amorphous oxide with a metal composition of In:Ga:Zn = 3:2:1, In atom (bonded to 6 O; 3.88 Å from the defect) at an O vacancy (charge 0; the missing O was bonded to 2 In and 2 Ga; nearest metals In at 1.9 Å, Ga at 2.2 Å, In at 2.3 Å, Ga at 2.4 Å and In at 2.9 Å) / LAK on r2SCAN geometries (remark: such values missed their lab check, which had only other elements; a learned potential made the glass; the sign means little, as η is near 1) / ¹¹⁵In nuclear quadrupole coupling constant (C_Q): -307 MHz
gallium zinc oxide (amorphous, 5 Ga per 1 Zn), O atom (bonded to 3 Ga; to 4 Ga without the defect; 3.36 Å from the defect) at interstitial H (charge +1; as a hydroxyl; nearest metals Ga at 2.3 Å, Ga at 2.4 Å, Ga at 2.5 Å, Ga at 2.5 Å and Ga at 3.1 Å) / HSE06 on r2SCAN geometries (remark: such values missed their lab check; a learned potential made the glass) / ¹⁷O quadrupole coupling C_Q (eQV_zz/h): 4.26 MHz
B1 HfN, (001) single crystal, in-plane transport perpendicular to [110], fully diffuse surface scattering (p = 0) / r2SCAN + a Boltzmann size-effect model (remark: not checked against measurements; its bulk resistivity comes from a calculation that missed its lab check) / film resistivity ρ at t = 5 nm, T = 295 K: 20.3 μΩ cm / film resistivity ρ at t = 10 nm, T = 295 K: 17.8 μΩ cm / film resistivity ρ at t = 20 nm, T = 295 K: 16.5 μΩ cm
the reaction CH3OH* → CH2OH* + H* on Mo(110) precovered with 6.2 Br per nm², 1.12 nm² cell / harmonic transition-state theory on rev-vdW-DF2 (remark: this method missed its lab check on clean surfaces' barriers; any barrier to entering the layer is left out) / log10 γ (reaction probability per gas-phase collision with the surface, no blocking by the layer, 300 °C): -5.5